Simulation summary

| compound | symmetry | system | method | remark | result |
|---|---|---|---|---|---|
| AlGaNP | Pm | 1 + 1 superlattice | r2SCAN+D3(BJ) | - | DOS within ~0.4 eV of E_F 0.051 states/eV per atom |
| MgI2 | - | two-dimensional crystal, two layers, parallel, I over Mg | HSE06 | - | EA 2.61 eV |
| MoSeTe | - | two-dimensional crystal, two layers, turned 180°, Te over Mo | PBE+SOC | doubtful | EA 4.72 eV |
| InGaPAs | Pmm2 | 1 + 1 superlattice | r2SCAN+rVV10 | - | volume per atom 23.9 Å³/atom |